Calculated properties

MgZn3O4 (space group P3m1), -1% uniaxial strain along [0001] by PET-MAD-S 1.6 (machine-learned potential) -> energy relative to the unstrained cell 0.454 meV/atom, uniaxial stress, positive in tension -1.239 GPa
B2 RhAl (space group Pm-3m) by PBEsol -> density of states within about 0.2 eV of the Fermi level 0.268 states/eV per atom
rhombohedral LuLaCO (space group R3m) by SevenNet-0 (machine-learned potential) -> shear modulus (Hill average) 36.00 GPa, Young's modulus (Hill average) 97.52 GPa, elastic constant C11 168.0 GPa, elastic constant C12 84.11 GPa, elastic constant C13 81.92 GPa, elastic constant C33 173.2 GPa
NaLaHf2O6 (space group Amm2), at 4 GPa by PBEsol -> hole mass (harmonic mean over directions) 1.367 m_e